{"formula": "gas-phase dissociative electron attachment e⁻ + Ti(vinyl)(OMe)3 → Ti(OMe)3⁻ + C2H3", "xc": "B2GP-PLYP-D3(BJ)//ωB97X-D3(BJ)", "remark": "not checked against measurements", "thermochemical threshold energy at 0 K [eV]": 2.92}
{"formula": "an adlayer of MoCp on Si-terminated tetragonal MoSi2(112)", "case": "1.24 nm² cell", "xc": "optB88-vdW//rev-vdW-DF2", "remark": "not checked against measurements; a forced packing, past saturation", "mean formation energy per adsorbate (4.8 per nm², against Mo(s), CH4(g) and H2(g)) [eV]": 4.69}
{"formula": "AlCl3 on the α-Al2O3(0001) facet, hydroxylated with 5.1 terminal and 5.1 bridging OH per nm²", "case": "coverage 0.73 per nm², intact", "xc": "rev-vdW-DF2//r²SCAN+rVV10", "remark": "not checked against measurements; a bond of the surface opens", "adsorption energy (against half a free Al2Cl6 molecule) [eV]": -1.74}
{"formula": "an isolated pair of neutral C and Mg atoms", "case": "lowest electronic state found, classical scattering by the repulsive part of the potential, by centre-of-mass energy", "xc": "scalar-relativistic ωB97M-V", "remark": "not checked against measurements", "momentum-transfer cross section (at 100 eV) [Å²]": 1.69, "momentum-transfer cross section (at 300 eV) [Å²]": 0.831, "momentum-transfer cross section (at 1000 eV) [Å²]": 0.339, "momentum-transfer cross section (at 3000 eV) [Å²]": 0.116}
{"formula": "m-zirconium oxide", "case": "H interstitial, charge 0, spin 1/2, about C1 symmetry, nucleus: O with 4 Zr at 2.15 to 2.24 Å, 2.2 Å from the atom with the most spin", "xc": "HSE06", "remark": "this charge is never the stable one", "principal ¹⁷O hyperfine value (smallest in size) [MHz]": 2.70, "principal ¹⁷O hyperfine value (middle in size) [MHz]": 3.18, "principal ¹⁷O hyperfine value (largest in size) [MHz]": -5.16, "core-polarization part of the isotropic ¹⁷O hyperfine coupling [MHz]": 0.88}
{"formula": "wz-Al0.67Sc0.33N:Zn,Hf with 8.33% Zn and 8.33% Hf as percentages of all cation sites", "case": "stress-free, one quasi-random Al24Sc16Hf4Zn4N48 cell, single domain", "xc": "PBEsol", "remark": "the same calculation in r2SCAN+rVV10 missed its lab check; functionals disagree widely", "piezoelectric constant d33,f of a clamped film (along c) [pm/V]": 27.89}
{"formula": "oxygen vacancy near the a-Al2O3/a-InGaZnO4 interface", "case": "2.5 Å into the amorphous InGaZnO4 from interface 2, at a site bonded to 1 Ga + 2 In + 1 Zn, Fermi level at the VBM of amorphous InGaZnO4, against O2 molecules", "xc": "r²SCAN", "remark": "one site in one model; a nearby site is lower; a lower state of another sort isn't counted; not checked against measurements", "formation energy (charge +1) [eV]": 3.32}
{"formula": "process e⁻ + SeO(OH)2 → SeO(OH) + OH⁻ (dissociative attachment, gas phase)", "xc": "r²SCAN-D4//ωB97X-D3(BJ)", "remark": "not checked against measurements", "thermochemical threshold energy at 0 K [eV]": 1.14}
{"formula": "CH3C(O)OOH + GeH(GeH3)3 reaction yielding CH3COOH + Ge(OH)(GeH3)3 in water", "case": "undissociated molecules at 1 mol/L in pure water, no explicit solvent", "xc": "r²SCAN-D4/SMD//B3LYP-D4", "remark": "checked against only a few measurements", "Gibbs energy of reaction at 25 °C [kJ/mol]": -339.4}
{"formula": "[Pt(NH3)3(H2O)]²⁺ + NH3 ⇌ [Pt(NH3)4]²⁺ + H2O in water", "xc": "r²SCAN-D4/SMD//B3LYP-D4 with no outer waters", "remark": "the same calculation in ωB97M-V/SMD missed its lab check; the method's mean absolute error on like measurements is 8.8 log units", "log10 of the binding constant at 25 °C": 12.1}
{"formula": "hydroxylated α-cristobalite SiO2(101) with 4.9 single silanols per nm²", "case": "reaction O-HfI3* + NH3 → O-HfI2(NH2)* + HI (co-reactant's ligand exchange; following O-H* + HfI4 → O-HfI3* + HI; the grafted Hf is bonded to one O and one OH of the surface), 1.63 nm² cell", "xc": "transition-state theory on rev-vdW-DF2//r²SCAN+rVV10", "remark": "r2SCAN+rVV10 missed its lab check on barriers; a lower path may exist; the products lie above the transition state", "log10 of the rate constant of crossing the barrier in s⁻¹ (from the adsorbed state, 400 °C)": 2.3}
{"formula": "β-Si3N4(0001) surface with 6.0 NH2/nm² and 6.0 NH/nm²", "case": "reaction N-H* + SiH2I2 → N-SiH2I* + HI (first ligand exchange), 1.50 nm² cell", "xc": "r²SCAN+rVV10", "remark": "this method missed its lab check on barriers", "activation barrier (from the adsorbed state) [eV]": 0.19, "transition-state energy (relative to the separated reactants) [eV]": -0.46, "reverse barrier (from the adsorbed products) [eV]": 0.56, "overall barrier (largest rise from any state to a later one, desorption included) [eV]": 0.86}
{"formula": "gas-phase dissociative electron attachment e⁻ + SiMe2(NCO) → SiMe(NCO) + CH3⁻", "xc": "B2GP-PLYP-D3(BJ)//ωB97X-D3(BJ)", "remark": "not checked against measurements", "thermochemical threshold energy at 0 K [eV]": 2.47}
{"formula": "c-boron arsenide", "case": "Si-on-As substitution, in the growth that favours it most, with chemical potentials relative to the elements of -0.33 eV for Si and 0 eV for As", "xc": "r²SCAN with HSE06 band edges + a hydrogenic model with r²SCAN's band mass", "remark": "not checked against measurements", "formation energy with Fermi level at valence band top (charge 0) [eV]": 1.40}
{"formula": "gas-phase ion-pair formation e⁻ + GeMe3Et → GeMe3⁺ + C2H5⁻ + e⁻", "xc": "ωB97M-V//ωB97X-D3(BJ)", "remark": "not checked against measurements", "thermochemical threshold energy at 0 K [eV]": 9.75}
{"formula": "Si (001) (2×1 phase, H-capped elsewhere)", "case": "band of the rock of BH2 bonded to two Si (mixed with the twist of BH2 bonded to two Si; one mode per cell) at the reacting site after the step B2H6(g) → BH3* + BH3(g) (at the two atoms of one dimer (bare Si and bare Si)), 2.4 nm² cell", "xc": "rev-vdW-DF2", "remark": "the product may have lower forms", "harmonic wavenumber [cm-1]": 578}
{"formula": "the gas-phase dissociation SiClBrI2 → SiBrI2 + Cl", "xc": "ωB97M-V//ωB97X-D3(BJ)", "remark": "not checked against measurements", "bond dissociation energy at 0 K [eV]": 4.42}
{"formula": "4H-silicon carbide", "sg": "P63mc", "case": "P-on-C substitution neighboring the C self-interstitial, 4H polytype, charge -1, on the C site with 4 Si at 1.88 to 1.90 Å, atom: Si with 3 C at 1.79 to 1.87 Å and 1 P at 2.16 Å, 2.2 Å from the defect", "xc": "r²SCAN ΔSCF", "remark": "such values missed their lab check; the frozen core may make Si's shifts 10 to 20% too large", "core-level Si 2p binding-energy shift (relative to the same site in the perfect crystal) [eV]": -0.95, "core-level Si 2p binding-energy shift (relative to the mean over Si's sites in the perfect crystal) [eV]": -0.93, "initial-state part of the Si 2p shift (relative to the same site in the perfect crystal) [eV]": -0.79, "final-state (screening) part of the Si 2p shift (relative to the same site in the perfect crystal) [eV]": -0.16}
{"formula": "orthorhombic Rh2Si", "sg": "Pnma", "case": "stoichiometric crystal", "xc": "RPBE + transition-state theory with r²SCAN vibrations", "remark": "the same calculation in r2SCAN missed its lab check on diffusion in compounds; a lower path may exist", "Arrhenius activation energy at 300 °C of the net-transport (not tracer) diffusivity of Si (along b) [eV]": 3.56, "log10 of the net-transport (not tracer) diffusivity of Si in cm²/s at 100 °C (along b)": -48.5, "log10 of the net-transport (not tracer) diffusivity of Si in cm²/s at 300 °C (along b)": -31.7, "log10 of the net-transport (not tracer) diffusivity of Si in cm²/s at 400 °C (along b)": -27.1}
{"formula": "missing O atom near the interface of a HfO2 film on Si(001)", "case": "1.0 Å into the amorphous HfO2 from interface 2, the lower (001) face of Si against HfO2, at a site bonded to 1 Hf + 1 Si", "xc": "TASK", "remark": "one site in one model; shallow levels aren't counted", "stable charge across the gap of Si [e]": 0.00}
{"formula": "Ru(acac)2(CO) adsorbed on Ru(10-11)", "case": "acac: acetylacetonate", "xc": "rev-vdW-DF2", "remark": "some starts fell apart, so it may be short-lived", "shortest bond from adsorbate Ru to surface Ru [Å]": 2.47, "shortest bond from adsorbate C to surface Ru [Å]": 2.00, "shortest bond from adsorbate O to surface Ru [Å]": 2.14, "shortest bond from adsorbate H to surface Ru [Å]": 1.96, "longest C-C bond length within the adsorbate [Å]": 1.51, "longest Ru-O bond length within the adsorbate [Å]": 2.20}
{"formula": "a-In–Ga–Zn–O with cation ratio In:Ga:Zn = 2:1:2", "case": "O atom (bonded to 3 In and 1 Zn at 1.96 to 2.19 Å), defect-free, quenched sample 2", "xc": "HSE06 on r²SCAN geometries", "remark": "such values missed their lab check; a learned potential made the glass", "quadrupole coupling C_Q of ¹⁷O [MHz]": 2.67}
{"formula": "a-In–Ga–Zn–O with cation ratio In:Ga:Zn = 3:1:2", "case": "In atom (with a share of the trapped electrons; neighbours O at 2.15, 2.20, 2.24, 2.25 and 2.27 Å; nearest metal In at 3.13 Å; 1.78 Å from the defect) at an O vacancy (charge 0; the missing O was bonded to 3 In; nearest metals In at 1.8 Å, In at 1.8 Å, In at 2.1 Å, Ga at 3.6 Å and Zn at 3.7 Å)", "xc": "HSE06 ΔSCF on r²SCAN geometries", "remark": "not checked against measurements; a learned potential made the glass", "core-level In 3d binding-energy shift (relative to its element's mean in the defect-free film) [eV]": -0.10}
{"formula": "orthorhombic palladium monosilicide", "sg": "Pnma", "case": "Cl-on-Si substitution", "xc": "PBEsol", "remark": "not checked against measurements", "formation energy relative to that of Cl's most stable site (extreme Pd-rich limit, where a native defect costs no energy) [eV]": 0.00, "formation energy relative to that of Cl's most stable site (extreme Si-rich limit, where a native defect costs no energy) [eV]": 0.58, "formation energy relative to that of Cl's most stable site (chemical potentials midway between their two extremes) [eV]": 0.00}
{"formula": "RuTi", "sg": "Pm-3m", "case": "Cu migration by the vacancy mechanism, on Ru's site, paired with a vacancy of Ru", "xc": "RPBE on r²SCAN geometries", "remark": "the same calculation in r2SCAN missed its lab check; an upper bound", "activation energy of diffusion at a fixed vacancy concentration [eV]": 3.69}
{"formula": "perovskite SrTiO3 with 1 Hf for Ti in 4 formula units", "case": "(001) film clamped to the lattice of LaNiO3, space group P4, pseudocubic axes a ≤ b, single domain at 0 K and fixed strain", "xc": "LDA", "remark": "the same calculation in r2SCAN+rVV10 missed its lab check; for one orientation of the dopants; the cell is polar, so this may be a frozen ferroelectric's response; omits the quantum motion that keeps real SrTiO3 non-polar", "mean static permittivity": 45.5, "static permittivity normal to the film": 39.6, "static permittivity along a": 48.5, "static permittivity along b": 48.5, "static permittivity along c": 39.6}
{"formula": "a-In–Ga–Zn–O with cation ratio In:Ga:Zn = 3:1:1", "case": "Zn atom (neighbours O at 1.92, 1.96, 2.08, 2.08 and 2.19 Å; nearest metal Zn at 2.61 Å; 3.9 Å from the defect) at interstitial H (charge 0; as H on metal; nearest metals In at 1.9 Å, Ga at 2.0 Å, Zn at 2.4 Å, In at 3.5 Å and Zn at 3.6 Å)", "xc": "LAK on r²SCAN geometries", "remark": "a learned potential made the glass; the structure isn't a minimum in HSE06; this form is never the stable one in HSE06", "net s spin on the atom (in its PAW sphere) [electrons]": -0.005, "net p spin on the atom (in its PAW sphere) [electrons]": 0.001, "net d spin on the atom (in its PAW sphere) [electrons]": 0.024}
{"formula": "amorphous In-Ga-Zn oxide (In:Ga:Zn = 1:1:4)", "case": "O atom (neighbours Zn at 1.92 Å (which has 4 O), Ga at 1.96 Å (5 O), Zn at 1.96 Å (5 O), Zn at 2.24 Å (5 O)), defect-free, quenched sample 1, 1 eV broadening, energy scale calibrated to ZnO's measured peak", "xc": "LAK with a full core hole on r²SCAN geometries", "remark": "not checked against measurements; a learned potential made the glass", "peak cross-section of the O K-edge absorption (1st of 4 peaks) [Mb]": 1.04, "peak cross-section of the O K-edge absorption (2nd of 4 peaks) [Mb]": 0.57, "peak cross-section of the O K-edge absorption (3rd of 4 peaks) [Mb]": 0.84, "peak cross-section of the O K-edge absorption (4th of 4 peaks) [Mb]": 0.43}
{"formula": "a free-standing (100) film of 3 cation layers cut from anatase (I41/amd) TiO2", "case": "bare", "xc": "r²SCAN+rVV10", "remark": "not checked against measurements; it may have no barrier to the lower form; only metastable", "mean cation Bader charge in cation layer 1 (counted from the surface, mean of both faces) [e]": 2.29, "mean cation Bader charge in cation layer 2 (counted from the surface, mean of both faces) [e]": 2.31}
{"formula": "InGaZnO4 in a low-density amorphous state at 5.53 g/cm³", "case": "O atom (bonded to 3 In and 1 Ga; 3.39 Å from the defect) at interstitial H (charge -1; as a hydroxyl; nearest metals In at 2.6 Å, In at 2.7 Å, In at 2.9 Å, Ga at 3.1 Å and In at 3.3 Å)", "xc": "HSE06 on r²SCAN geometries", "remark": "such values missed their lab check; a learned potential made the glass; metals trap two of the electrons, and in HSE06 such forms are almost never as stable as charge +1", "quadrupole coupling C_Q of ¹⁷O [MHz]": 3.38}
{"formula": "Mo(110) with one threefold-site O atom per two top-layer Mo atoms (2×1 periodicity)", "case": "surface Mo atom (bonded to O and 10 Mo, and to S of the adsorbate; 1.1 Å below the adsorbate-free surface's top heavy atom) beside intact adsorbed HexSH, coverage 0.89 per nm²", "xc": "RPBE ΔSCF on r²SCAN+rVV10 geometries", "remark": "its lab check passed, but had no case like this; at best metastable, as a reacted form is lower", "core-level Mo 3d5/2 binding energy (from the Fermi level, calibrated to one measured line) [eV]": 228.07, "core-level Mo 3d5/2 binding-energy shift (relative to the substrate's own line) [eV]": 0.18}
{"formula": "vacancy of N in free-standing monolayer ZrNCl (β)", "xc": "r²SCAN+rVV10", "remark": "a further charge may be stable", "most stable charge with Fermi level in mid gap [e]": 1}